crystal & system & functional & remark & result \\
\hline
amorphous phase of In-Ga-Zn-O with 4:2:3 cation stoichiometry & O atom (bonded to 2 In and 1 Zn; 2.98 Å from the defect) at an O vacancy holding one H (charge +1; as H on metal; the missing O was bonded to 3 In; nearest metals In at 2.1 Å, In at 2.2 Å, In at 2.4 Å, In at 3.1 Å and In at 3.2 Å) & r2SCAN & such values missed their lab check; a learned potential made the glass & electric quadrupole coupling constant C_Q of the O-17 nucleus 5.41 MHz; electric-field-gradient (EFG) asymmetry η 0.48 \\
the reaction Al(CH3CH(CH3)O)(N(CH3)2)2* → Al(N(CH3)2)2* + CH3CH(CH3)O* on Al-terminated Al3Ti(110) & - & RPBE//rev-vdW-DF2 & - & activation energy (Ea) relative to the adsorbed reactant state 0.59 eV; apparent activation energy relative to the gas-phase reactant -0.50 eV \\